Calculated properties

| Formula | Space group | Case | Functional | Remark | Result |
|---|---|---|---|---|---|
| α-Al2O3 | R-3c | F_{i} center, q = +1, n_def = 1 × 10²⁰ cm⁻³, no scattering by free carriers | r²SCAN + T-matrix and Boltzmann transport | this method missed its lab check on dopants that give free carriers; the defect's scattering is probably a little low; may not be converged in the phonon mesh | κ_lat perpendicular to c at 300 K 28.9 W m⁻¹ K⁻¹; lattice thermal conductivity along the c axis at 300 K 31.2 W m⁻¹ K⁻¹ |
| Ge | - | Cr_{i} center, defect charge +1, spin moment 5 μB, concentration 1·10²⁰ cm⁻³, neglecting scattering by free electrons and holes | PBEsol (partly with r²SCAN force constants) + T-matrix and Boltzmann transport | the same calculation in r2SCAN missed its lab check on dopants that give free carriers; leaves out scattering by the defect's spin or reorientation; the host's gap nearly or wholly closes in this functional; rough, as an atom is too loosely held to be harmonic; sensitive to a small gap between the defect's levels | phonon thermal conductivity at 300 K with mean free paths limited to 20 nm by boundary scattering 5.61 W m⁻¹ K⁻¹; phonon thermal conductivity at 300 K with mean free paths limited to 100 nm by boundary scattering 9.93 W m⁻¹ K⁻¹; phonon thermal conductivity at 300 K with mean free paths limited to 1000 nm by boundary scattering 15.2 W m⁻¹ K⁻¹ |
| wurtzite ZnO | P63mc | Cr on Zn's site, charge +1, 3 unpaired electrons, no free-carrier scattering, 1e20 defects/cm³, averaged over directions | HSE06 (partly with r²SCAN force constants) + T-matrix and Boltzmann transport | the same calculation in r2SCAN missed its lab check on dopants that give free carriers; the defect's scattering is probably a little low; leaves out scattering by the defect's spin or reorientation | lattice thermal conductivity at 300 K with defect scattering from force-constant changes only 37.8 W m⁻¹ K⁻¹ |
| bixbyite In2O3 | Ia-3 | B_{In} center, In site symmetry C2, defect charge +2, B off-site, excl. free-carrier scattering, N_def = 1e20 cm^-3 | r²SCAN + T-matrix and Boltzmann transport | this method missed its lab check on dopants that give free carriers | κL (300 K, defect mass perturbation only) 12.8 W m⁻¹ K⁻¹ |
| monoclinic HfO2 | - | P_{O} center, O_3c site, defect charge +1, P relaxed to an interstitial-like position next to the vacated site, n_def = 1×10²⁰ cm⁻³, without scattering by free carriers, averaged over x, y and z | HSE06 (partly with r²SCAN force constants) + T-matrix and Boltzmann transport | the same calculation in r2SCAN missed its lab check on dopants that give free carriers; the defect's scattering is probably a little low; the host's anharmonic force constants fit less well than usual | lattice thermal conductivity at 300 K with defect scattering from force-constant changes only 10.2 W m⁻¹ K⁻¹ |
| cubic BAs | F-43m | interstitial Co, charge +1, 2 unpaired electrons, no free-carrier scattering | PBEsol (partly with r²SCAN force constants) + T-matrix and Boltzmann transport | the same calculation in r2SCAN missed its lab check on dopants that give free carriers; leaves out scattering by the defect's spin or reorientation; from a small supercell, whose images affect the defect strongly | κL at 300 K with 1 × 10¹⁷ defects/cm³ 1230 W m⁻¹ K⁻¹; kL (300 K, defect conc. 1e18 cm⁻³) 1040 W m⁻¹ K⁻¹; 300 K lattice thermal conductivity at a defect density of 1E19 cm-3 483 W m⁻¹ K⁻¹; lattice contribution to the thermal conductivity at 300 K with 1 × 10²⁰ defects per cm³ 153 W m⁻¹ K⁻¹; lattice thermal conductivity at 300 K for a defect concentration of 1 × 10²¹ cm⁻³ 63.1 W m⁻¹ K⁻¹ |
| zinc-blende BP | - | La_{B} center, defect charge +1, spin moment 1 μB, off-site La configuration, scattering by free carriers excluded | HSE06 (partly with r²SCAN force constants) + T-matrix and Boltzmann transport | the same calculation in r2SCAN missed its lab check on dopants that give free carriers; leaves out scattering by the defect's spin or reorientation; rough, as its electronic state depends on the k-points | κL at 300 K with 1 × 10¹⁷ defects/cm³ 527 W m⁻¹ K⁻¹; kL (300 K, defect conc. 1e18 cm⁻³) 474 W m⁻¹ K⁻¹; 300 K lattice thermal conductivity at a defect density of 1E19 cm-3 297 W m⁻¹ K⁻¹; lattice contribution to the thermal conductivity at 300 K with 1 × 10²⁰ defects per cm³ 92.5 W m⁻¹ K⁻¹ |
| wurtzite AlN | P63mc | Au on Al's site, neutral, 2 unpaired electrons, 1e20 defects/cm³, averaged over directions | r²SCAN + T-matrix and Boltzmann transport | this method missed its lab check; leaves out scattering by the defect's spin or reorientation; rough, as its electronic state depends on the k-points | κL (300 K, defect mass perturbation only) 120 W m⁻¹ K⁻¹; lattice thermal conductivity at 300 K with defect scattering from force-constant changes only 128 W m⁻¹ K⁻¹ |